Simulation summary

## near-interface oxygen vacancy in a-HfO2/a-InGaZnO4, 5.7 Å into the a-HfO2 from interface 1
HISS results
remark: one site in one model; shallow levels aren't counted; a lower structure may be missing
stable charge across the gap of amorphous InGaZnO4: 2 e

## W (space group Im-3m), freestanding 3.01-nm-thick (100)-oriented thin film, 19-layer slab at 300 K, current in the [001] direction, from site projections within atomic spheres
r2SCAN results
share of the ballistic conductance (layer 1 from the top): 16.2 %
share of the ballistic conductance (layer 2 from the top): 3.1 %
share of the ballistic conductance (layer 3 from the top): 6.2 %
share of the ballistic conductance (layer 4 from the top): 3.2 %
share of the ballistic conductance (layer 5 from the top): 3.8 %
share of the ballistic conductance (layer 6 from the top): 3.9 %